Simulation summary

Calculations on EuGeN2 (P3m1) with PET-OMat-S (machine-learned potential) yield a bulk modulus of 83 GPa.
Calculations on Li2NiPtZn4 (R-3m) with PBE yield an E_f of -0.4 eV per atom.
With PBEsol, we obtain for Sc4AlN5 (Immm) (+3% biaxial strain in the (001) plane) a mean atomic volume of 11 A^3/atom.
With PET-OMat-S (machine-learned potential), we obtain for Cd3Li (Pm-3m) an E_f of -0.2 eV per atom.
Calculations on Lu2CdS4 (Fd-3m) (-1.6% biaxial strain in the (001) plane) with PBE yield a strain energy per atom of 3.227 meV per atom and an average in-plane stress (tensile positive) of -1.249 GPa.
Calculations on SSeZn2 (Cm) (+1% biaxial strain in the (100) plane) with PBEsol yield a mean atomic volume of 21 A^3/atom.
With PET-OMat-S (machine-learned potential), we obtain for Al3AsSb2 (Imm2) (+0.8% biaxial strain in the (001) plane) a mean atomic volume of 28 A^3/atom.
Calculations on InN2Sc (P4/mmm) with PBEsol yield an a-axis lattice constant of 3.220 angstrom, a c-axis lattice parameter of 4.607 angstrom, a D_calc of 6.529 g/cm³, a mean nearest-neighbor separation of 2.277 angstrom, a shortest N nearest-neighbour distance of 2.277 angstrom and a maximum distance from N to its first-shell neighbors of 2.304 angstrom.
Calculations on CrO6Pb2Re (Fm-3m) with PBE (remark: doubtful) yield a DOS within ~0.2 eV of EF of 0.239 states/eV per atom, an electron spin polarization in an energy window around EF of -99.71 % and a highest spin moment of any atom of 2.014 μB.
Calculations on NiPtRu2 (P4/mmm) (on the lattice of Fe2PtNi) with PBE yield a magnetic moment per atom of 0.0 Bohr magnetons per atom.
Calculations on CrMnTe2 (Pmma) (started as Pmma) with PBEsol yield an E_f of 0.0 eV per atom.
With MACE-MPA-0 (machine-learned potential), we obtain for BiKO6Sn2 (C2/m) an E_f of -1.6 eV per atom.